At the r²SCAN level, a single neon impurity atom in AlTi$_{3}$N$_{4}$ [Pm-3m] shows a solution energy of Ne on the N site of 4.95 eV, a N-site substitutional solution enthalpy of Ne at solute saturation of 4.95 eV and a ΔV per Ne-for-N substitution of 9.7 Å3.